Relaxed structures from a DFT study of interstitial Be at the Frank partial of interstitial type in Si (Fd-3m)

They can include metastable forms and reference structures, such as a clean host or a free molecule. Learned potentials proposed many of the starting structures, and made any amorphous part.

The defect in the dipole's cell (BeSi624, charge +2), relaxed in r2SCAN:
625
Lattice="20.0514 -20.3168 -0.0005 20.2121 20.3168 -0.0013 0 0 15.3992" pbc="T T T"
Si 25.358 -12.395 0.02
Si 18.65 -9.754 0.017
Si 14.119 -9.154 0.003
Si 20.898 -9.01 0.039
Si 14.133 -6.764 0.042
Si 25.556 6.792 0.039
Si 18.797 9.019 0.038
Si 25.578 9.185 0.001
Si 21.044 9.77 0.017
Si 14.338 12.394 0.018
Si 25.371 -10.052 0.058
Si 27.657 -9.529 0.101
Si 27.651 -7.148 0.116
Si 20.917 -6.66 0.078
Si 29.919 -6.583 0.122
Si 23.197 -5.978 0.099
Si 16.368 -5.895 0.067
Si 29.946 -4.188 0.149
Si 23.227 -3.603 0.139
Si 16.378 -3.516 0.118
Si 11.797 -2.81 0.12
Si 18.657 -2.737 0.128
Si 21.03 2.751 0.128
Si 27.896 2.872 0.13
Si 23.308 3.535 0.118
Si 16.449 3.604 0.14
Si 23.324 5.915 0.066
Si 16.493 5.979 0.099
Si 9.776 6.558 0.132
Si 18.771 6.669 0.078
Si 12.04 7.137 0.119
Si 12.038 9.518 0.101
Si 14.321 10.05 0.058
Si 25.518 -2.913 0.166
Si 18.704 -0.366 0.192
Si 20.979 0.38 0.192
Si 14.163 2.894 0.167
Si 9.757 4.162 0.177
Si 25.426 -0.494 0.286
Si 27.656 0.297 0.311
Si 14.172 0.473 0.28
Si 11.911 -0.294 0.426
Be 29.696 0.603 1.252
Si 8.297 -1.338 1.472
Si 6.01 -1.136 1.597
Si 33.805 1.113 1.623
Si 31.569 1.548 1.556
Si 19.751 -19.147 1.75
Si 35.855 -1.956 1.744
Si 33.733 -1.145 1.658
Si 5.952 1.126 1.656
Si 3.842 1.957 1.74
Si 37.818 1.988 1.733
Si 22.087 18.348 1.732
Si 19.94 19.158 1.75
Si 17.568 -15.988 1.836
Si 6.385 -4.766 1.84
Si 8.502 -3.633 1.84
Si 33.361 4.853 1.839
Si 22.131 16.006 1.835
Si 24.119 -16.061 1.87
Si 19.762 -15.2 1.855
Si 26.441 -13.254 1.945
Si 13.101 -13.148 1.867
Si 19.756 -12.869 1.898
Si 15.285 -12.203 1.888
Si 21.99 -12.145 1.92
Si 15.281 -9.852 1.925
Si 10.808 -9.566 1.891
Si 17.509 -9.007 1.947
Si 10.854 -7.187 1.887
Si 33.336 -4.746 1.9
Si 35.63 -4.257 1.87
Si 31.226 3.822 1.857
Si 6.363 4.738 1.898
Si 28.834 7.224 1.886
Si 22.193 9.032 1.945
Si 28.885 9.604 1.89
Si 24.42 9.89 1.923
Si 17.706 12.151 1.919
Si 24.43 12.247 1.886
Si 19.939 12.881 1.896
Si 13.253 13.245 1.946
Si 26.612 13.225 1.865
Si 19.937 15.212 1.853
Si 28.739 -10.445 2.031
Si 22.007 -9.811 1.961
Si 24.282 -9.191 1.986
Si 31.002 -7.504 2.039
Si 24.297 -6.83 2.022
Si 17.519 -6.648 1.988
Si 26.578 -6.228 2.046
Si 12.976 -6.027 1.971
Si 19.781 -5.879 2.008
Si 12.964 -3.591 2.035
Si 19.807 -3.517 2.05
Si 19.879 3.531 2.049
Si 26.714 3.617 2.045
Si 19.912 5.894 2.007
Si 26.715 6.058 1.967
Si 13.107 6.205 2.047
Si 22.173 6.671 1.987
Si 15.386 6.824 2.021
Si 8.694 7.492 2.042
Si 15.409 9.187 1.985
Si 17.683 9.816 1.961
Si 10.955 10.434 2.03
Si 26.598 -3.826 2.086
Si 28.894 -3.268 2.126
Si 22.094 -2.789 2.07
Si 15.225 -2.735 2.05
Si 22.11 -0.414 2.128
Si 17.566 0.423 2.124
Si 17.591 2.798 2.068
Si 24.457 2.754 2.053
Si 10.79 3.155 2.136
Si 13.069 3.798 2.083
Si 15.3 -0.34 2.177
Si 24.371 0.36 2.202
Si 10.875 0.718 2.425
Si 28.754 -0.875 2.513
Si 8.824 -0.068 3.335
Si 30.842 0.124 3.32
Si 5.034 -1.927 3.544
Si 32.502 -1.591 3.559
Si 2.879 -1.159 3.647
Si 7.151 1.596 3.576
Si 34.696 1.964 3.58
Si 20.759 -18.341 3.681
Si 36.848 -1.143 3.666
Si 2.845 1.154 3.664
Si 36.84 1.17 3.658
Si 18.933 18.35 3.68
Si 20.834 -15.999 3.776
Si 23.05 -15.263 3.798
Si 16.484 -15.215 3.77
Si 16.438 -12.894 3.811
Si 23.078 -12.95 3.842
Si 18.651 -12.093 3.828
Si 11.956 -10.216 3.818
Si 9.706 -6.536 3.803
Si 5.181 -4.216 3.756
Si 9.726 -4.146 3.788
Si 32.241 -3.885 3.814
Si 7.444 3.88 3.82
Si 29.966 4.198 3.811
Si 34.526 4.253 3.76
Si 29.988 6.589 3.803
Si 32.129 7.738 3.799
Si 27.737 10.255 3.817
Si 21.051 12.11 3.825
Si 27.783 12.619 3.795
Si 23.262 12.919 3.807
Si 16.616 12.953 3.841
Si 23.226 15.241 3.765
Si 16.648 15.267 3.799
Si 18.863 16.008 3.774
Si 25.358 -12.396 3.871
Si 25.37 -10.054 3.909
Si 18.651 -9.753 3.869
Si 14.119 -9.155 3.855
Si 20.899 -9.009 3.89
Si 14.133 -6.765 3.893
Si 20.919 -6.658 3.93
Si 16.368 -5.895 3.918
Si 23.324 5.916 3.916
Si 16.493 5.979 3.949
Si 18.771 6.669 3.928
Si 25.557 6.791 3.891
Si 18.797 9.019 3.888
Si 25.579 9.184 3.851
Si 21.044 9.77 3.867
Si 14.321 10.05 3.909
Si 14.338 12.393 3.872
Si 27.655 -9.53 3.953
Si 27.649 -7.149 3.971
Si 29.917 -6.586 3.985
Si 23.198 -5.975 3.951
Si 29.937 -4.195 4.045
Si 23.235 -3.599 3.991
Si 16.378 -3.516 3.968
Si 25.524 -2.899 4.023
Si 11.797 -2.81 3.97
Si 18.656 -2.737 3.979
Si 18.703 -0.366 4.043
Si 20.977 0.38 4.045
Si 21.03 2.751 3.979
Si 27.904 2.841 3.963
Si 14.163 2.894 4.017
Si 23.307 3.536 3.972
Si 16.448 3.603 3.99
Si 9.757 4.162 4.027
Si 9.776 6.558 3.982
Si 12.04 7.138 3.969
Si 12.038 9.519 3.952
Si 25.514 -0.477 4.135
Si 14.172 0.473 4.13
Si 11.911 -0.295 4.276
Si 27.775 0.316 4.307
Si 8.298 -1.338 5.322
Si 31.388 1.39 5.326
Si 6.01 -1.136 5.447
Si 33.675 1.148 5.445
Si 33.714 -1.114 5.489
Si 5.95 1.125 5.506
Si 19.758 -19.148 5.606
Si 35.83 -1.947 5.579
Si 3.84 1.956 5.591
Si 37.828 1.987 5.595
Si 22.089 18.347 5.582
Si 19.942 19.158 5.6
Si 24.118 -16.062 5.72
Si 17.57 -15.989 5.69
Si 19.764 -15.199 5.706
Si 13.087 -13.192 5.719
Si 19.758 -12.868 5.749
Si 15.27 -12.221 5.739
Si 10.808 -9.566 5.743
Si 10.854 -7.187 5.738
Si 6.385 -4.766 5.69
Si 33.329 -4.734 5.747
Si 35.624 -4.249 5.716
Si 8.502 -3.633 5.69
Si 31.197 3.68 5.704
Si 6.362 4.738 5.749
Si 33.32 4.8 5.692
Si 28.835 7.224 5.742
Si 28.886 9.603 5.74
Si 24.43 12.247 5.735
Si 19.94 12.881 5.746
Si 26.612 13.225 5.715
Si 19.938 15.212 5.703
Si 22.131 16.006 5.684
Si 26.441 -13.254 5.795
Si 21.992 -12.143 5.77
Si 15.274 -9.865 5.777
Si 22.01 -9.808 5.812
Si 24.285 -9.185 5.836
Si 17.503 -9.013 5.797
Si 17.517 -6.653 5.839
Si 12.976 -6.027 5.822
Si 26.719 6.052 5.816
Si 22.174 6.671 5.838
Si 22.193 9.032 5.795
Si 15.409 9.187 5.836
Si 17.684 9.816 5.81
Si 24.42 9.89 5.773
Si 17.707 12.151 5.769
Si 13.25 13.254 5.792
Si 28.739 -10.446 5.882
Si 31.002 -7.507 5.895
Si 24.304 -6.822 5.872
Si 26.585 -6.21 5.898
Si 19.779 -5.881 5.858
Si 26.617 -3.803 5.937
Si 12.964 -3.591 5.886
Si 19.808 -3.518 5.899
Si 22.096 -2.789 5.918
Si 15.225 -2.735 5.9
Si 24.467 2.75 5.898
Si 17.592 2.798 5.918
Si 19.879 3.531 5.9
Si 26.728 3.613 5.886
Si 13.069 3.798 5.933
Si 19.913 5.894 5.856
Si 13.107 6.205 5.897
Si 15.386 6.824 5.871
Si 8.693 7.492 5.892
Si 10.955 10.433 5.882
Si 28.895 -3.162 5.988
Si 22.122 -0.413 5.972
Si 15.3 -0.34 6.027
Si 17.566 0.423 5.975
Si 24.389 0.354 6.03
Si 10.791 3.155 5.986
Si 28.813 -0.72 6.291
Si 10.875 0.718 6.275
Si 8.823 -0.068 7.185
Si 30.863 0.081 7.175
Si 5.034 -1.927 7.395
Si 32.531 -1.588 7.417
Si 7.15 1.596 7.426
Si 34.649 1.945 7.396
Si 20.761 -18.341 7.536
Si 2.88 -1.159 7.498
Si 36.833 -1.144 7.505
Si 2.846 1.154 7.518
Si 36.804 1.169 7.495
Si 18.922 18.352 7.523
Si 20.834 -15.999 7.627
Si 23.051 -15.262 7.648
Si 16.472 -15.222 7.617
Si 5.181 -4.216 7.606
Si 9.725 -4.146 7.638
Si 29.959 4.18 7.647
Si 34.516 4.235 7.606
Si 32.123 7.728 7.646
Si 27.784 12.618 7.644
Si 23.227 15.24 7.615
Si 16.644 15.27 7.644
Si 18.859 16.01 7.622
Si 16.433 -12.901 7.66
Si 23.079 -12.949 7.692
Si 25.358 -12.394 7.721
Si 18.646 -12.095 7.677
Si 11.955 -10.224 7.668
Si 18.649 -9.755 7.719
Si 14.116 -9.159 7.704
Si 20.898 -9.009 7.739
Si 14.132 -6.768 7.743
Si 9.705 -6.536 7.653
Si 32.245 -3.875 7.666
Si 7.445 3.88 7.67
Si 29.987 6.57 7.654
Si 25.559 6.79 7.739
Si 18.797 9.019 7.738
Si 25.579 9.183 7.699
Si 21.045 9.77 7.717
Si 27.738 10.253 7.667
Si 21.051 12.11 7.675
Si 14.337 12.397 7.718
Si 23.263 12.918 7.657
Si 16.614 12.956 7.689
Si 25.372 -10.051 7.758
Si 27.656 -9.525 7.802
Si 27.652 -7.144 7.819
Si 20.919 -6.659 7.779
Si 29.916 -6.565 7.829
Si 23.198 -5.973 7.799
Si 16.367 -5.896 7.767
Si 23.238 -3.597 7.839
Si 16.378 -3.517 7.818
Si 11.797 -2.81 7.82
Si 18.656 -2.738 7.828
Si 21.033 2.75 7.826
Si 27.896 2.83 7.819
Si 23.311 3.533 7.817
Si 16.449 3.603 7.84
Si 23.326 5.913 7.765
Si 16.493 5.978 7.799
Si 9.776 6.558 7.832
Si 18.771 6.668 7.778
Si 12.04 7.137 7.819
Si 12.039 9.518 7.803
Si 14.321 10.053 7.757
Si 29.935 -4.168 7.875
Si 25.523 -2.889 7.867
Si 18.706 -0.366 7.89
Si 20.982 0.379 7.889
Si 14.163 2.893 7.867
Si 9.757 4.162 7.877
Si 25.515 -0.467 7.98
Si 14.172 0.473 7.979
Si 11.911 -0.295 8.125
Si 27.771 0.311 8.126
Si 8.297 -1.338 9.172
Si 31.387 1.361 9.169
Si 6.01 -1.136 9.298
Si 33.736 -1.114 9.345
Si 33.673 1.147 9.297
Si 35.844 -1.949 9.434
Si 5.952 1.125 9.358
Si 3.842 1.956 9.443
Si 37.804 1.983 9.434
Si 22.083 18.348 9.429
Si 19.935 19.158 9.445
Si 19.741 -19.148 9.452
Si 17.562 -15.993 9.536
Si 6.385 -4.766 9.54
Si 8.502 -3.633 9.54
Si 31.194 3.657 9.539
Si 33.309 4.791 9.537
Si 22.13 16.006 9.533
Si 24.12 -16.061 9.57
Si 19.758 -15.201 9.555
Si 26.442 -13.253 9.644
Si 13.083 -13.2 9.566
Si 19.755 -12.87 9.598
Si 15.266 -12.225 9.587
Si 21.99 -12.144 9.619
Si 15.273 -9.868 9.625
Si 10.808 -9.569 9.591
Si 17.502 -9.015 9.646
Si 10.854 -7.19 9.587
Si 33.333 -4.736 9.592
Si 35.626 -4.249 9.566
Si 6.364 4.738 9.598
Si 28.837 7.22 9.588
Si 22.194 9.031 9.645
Si 28.886 9.598 9.591
Si 24.421 9.888 9.622
Si 17.706 12.152 9.616
Si 24.431 12.246 9.586
Si 19.939 12.882 9.595
Si 26.612 13.225 9.565
Si 13.251 13.255 9.641
Si 19.936 15.213 9.551
Si 28.74 -10.444 9.73
Si 22.009 -9.809 9.661
Si 24.285 -9.185 9.685
Si 31.002 -7.5 9.736
Si 24.304 -6.822 9.72
Si 17.516 -6.654 9.688
Si 26.584 -6.207 9.745
Si 12.976 -6.028 9.671
Si 19.778 -5.881 9.707
Si 12.964 -3.592 9.735
Si 19.807 -3.518 9.748
Si 15.225 -2.735 9.749
Si 24.464 2.75 9.748
Si 19.882 3.53 9.748
Si 26.72 3.618 9.727
Si 19.914 5.893 9.706
Si 26.717 6.054 9.666
Si 13.107 6.204 9.747
Si 22.175 6.669 9.686
Si 15.386 6.825 9.72
Si 8.694 7.493 9.741
Si 15.409 9.188 9.683
Si 17.684 9.817 9.659
Si 10.954 10.438 9.729
Si 26.618 -3.8 9.778
Si 28.895 -3.158 9.828
Si 22.094 -2.788 9.765
Si 22.117 -0.412 9.822
Si 17.567 0.422 9.822
Si 17.594 2.798 9.767
Si 10.791 3.155 9.836
Si 13.069 3.798 9.783
Si 15.3 -0.34 9.876
Si 24.38 0.354 9.871
Si 28.814 -0.717 10.109
Si 10.876 0.718 10.125
Si 8.825 -0.069 11.035
Si 30.859 0.074 11.025
Si 5.031 -1.927 11.243
Si 34.645 1.944 11.246
Si 32.532 -1.591 11.262
Si 2.875 -1.16 11.346
Si 7.153 1.596 11.276
Si 20.751 -18.341 11.382
Si 36.846 -1.143 11.357
Si 2.839 1.153 11.365
Si 36.802 1.169 11.351
Si 18.931 18.352 11.376
Si 20.834 -16 11.473
Si 23.051 -15.262 11.497
Si 16.469 -15.223 11.467
Si 16.432 -12.901 11.507
Si 23.079 -12.949 11.541
Si 18.646 -12.096 11.526
Si 11.955 -10.225 11.516
Si 9.705 -6.536 11.502
Si 5.18 -4.216 11.455
Si 9.725 -4.146 11.487
Si 32.249 -3.878 11.514
Si 7.445 3.88 11.52
Si 29.967 4.173 11.483
Si 34.512 4.234 11.451
Si 29.99 6.565 11.499
Si 32.123 7.728 11.492
Si 27.737 10.255 11.515
Si 21.05 12.11 11.524
Si 27.783 12.619 11.495
Si 23.262 12.919 11.506
Si 16.616 12.954 11.539
Si 23.225 15.241 11.464
Si 16.647 15.268 11.492
Si 18.861 16.01 11.472
Si 25.359 -12.394 11.57
Si 25.372 -10.051 11.607
Si 18.648 -9.756 11.568
Si 14.116 -9.159 11.552
Si 20.897 -9.009 11.588
Si 14.132 -6.768 11.592
Si 20.918 -6.659 11.628
Si 23.198 -5.973 11.647
Si 16.366 -5.897 11.616
Si 23.326 5.914 11.616
Si 16.493 5.979 11.649
Si 18.771 6.669 11.627
Si 25.558 6.79 11.587
Si 18.797 9.019 11.587
Si 25.579 9.184 11.552
Si 12.038 9.519 11.649
Si 21.044 9.77 11.566
Si 14.321 10.051 11.606
Si 14.338 12.394 11.565
Si 27.657 -9.526 11.651
Si 27.652 -7.143 11.664
Si 29.917 -6.57 11.676
Si 29.939 -4.172 11.709
Si 23.235 -3.598 11.686
Si 16.378 -3.517 11.667
Si 25.521 -2.891 11.709
Si 11.797 -2.81 11.67
Si 18.655 -2.738 11.677
Si 18.703 -0.367 11.74
Si 20.976 0.379 11.736
Si 21.033 2.751 11.679
Si 27.897 2.834 11.654
Si 14.163 2.893 11.717
Si 23.312 3.534 11.666
Si 16.449 3.603 11.689
Si 9.757 4.162 11.726
Si 9.776 6.558 11.681
Si 12.041 7.138 11.668
Si 25.507 -0.471 11.82
Si 14.173 0.473 11.829
Si 27.759 0.318 11.933
Si 11.912 -0.295 11.975
Si 8.296 -1.338 13.021
Si 31.375 1.354 13.018
Si 6.008 -1.136 13.146
Si 33.667 1.141 13.148
Si 33.747 -1.12 13.182
Si 5.951 1.125 13.204
Si 19.743 -19.149 13.305
Si 35.855 -1.952 13.283
Si 3.841 1.956 13.288
Si 37.808 1.986 13.283
Si 22.085 18.348 13.282
Si 19.937 19.158 13.299
Si 24.118 -16.062 13.419
Si 17.568 -15.99 13.382
Si 19.763 -15.2 13.403
Si 13.083 -13.197 13.413
Si 19.757 -12.868 13.446
Si 15.267 -12.224 13.436
Si 10.808 -9.565 13.438
Si 10.854 -7.187 13.436
Si 6.384 -4.765 13.39
Si 33.337 -4.743 13.437
Si 35.629 -4.252 13.415
Si 8.502 -3.633 13.389
Si 31.19 3.654 13.388
Si 6.363 4.738 13.448
Si 33.311 4.792 13.385
Si 28.838 7.224 13.43
Si 28.886 9.604 13.439
Si 24.43 12.248 13.435
Si 19.939 12.882 13.446
Si 26.611 13.226 13.415
Si 19.936 15.213 13.402
Si 22.13 16.006 13.384
Si 26.442 -13.254 13.494
Si 21.992 -12.143 13.469
Si 15.273 -9.867 13.474
Si 22.01 -9.807 13.51
Si 24.287 -9.184 13.534
Si 17.502 -9.015 13.496
Si 17.515 -6.654 13.537
Si 12.976 -6.026 13.52
Si 26.72 6.06 13.519
Si 22.174 6.67 13.536
Si 22.193 9.032 13.495
Si 15.409 9.187 13.534
Si 17.684 9.816 13.509
Si 24.419 9.89 13.473
Si 17.706 12.151 13.467
Si 13.254 13.248 13.49
Si 28.739 -10.446 13.578
Si 31.003 -7.506 13.582
Si 24.304 -6.82 13.569
Si 26.588 -6.211 13.594
Si 19.777 -5.882 13.556
Si 26.613 -3.798 13.623
Si 12.964 -3.591 13.585
Si 19.805 -3.52 13.598
Si 22.093 -2.791 13.614
Si 15.225 -2.734 13.599
Si 17.592 2.798 13.617
Si 24.465 2.751 13.603
Si 19.879 3.531 13.598
Si 26.727 3.615 13.564
Si 13.069 3.798 13.632
Si 19.912 5.894 13.556
Si 13.107 6.205 13.596
Si 15.386 6.825 13.57
Si 8.694 7.492 13.591
Si 10.955 10.433 13.578
Si 28.901 -3.179 13.667
Si 22.107 -0.415 13.67
Si 15.3 -0.34 13.727
Si 17.566 0.423 13.673
Si 24.369 0.355 13.707
Si 10.791 3.155 13.686
Si 28.79 -0.723 13.92
Si 10.875 0.718 13.974
Si 8.823 -0.069 14.884
Si 30.895 -0.001 14.852
Si 5.033 -1.926 15.094
Si 32.578 -1.622 15.111
Si 7.151 1.596 15.124
Si 34.655 1.963 15.079
Si 20.76 -18.34 15.229
Si 2.878 -1.159 15.196
Si 36.839 -1.145 15.212
Si 2.845 1.154 15.213
Si 36.81 1.17 15.202
Si 18.928 18.353 15.23
Si 20.834 -15.999 15.324
Si 23.051 -15.262 15.347
Si 16.483 -15.217 15.314
Si 5.18 -4.215 15.305
Si 9.725 -4.146 15.337
Si 29.977 4.199 15.333
Si 34.524 4.251 15.295
Si 29.99 6.591 15.349
Si 32.13 7.74 15.341
Si 27.783 12.619 15.344
Si 23.226 15.241 15.314
Si 16.647 15.267 15.344
Si 18.861 16.01 15.323
Si 16.437 -12.896 15.356
Si 23.079 -12.949 15.391
Si 18.65 -12.094 15.375
Si 11.956 -10.215 15.365
Si 9.706 -6.536 15.352
Si 32.257 -3.901 15.367
Si 7.444 3.88 15.369
Si 27.737 10.254 15.364
Si 21.05 12.11 15.374
Si 23.262 12.92 15.356
Si 16.616 12.953 15.39
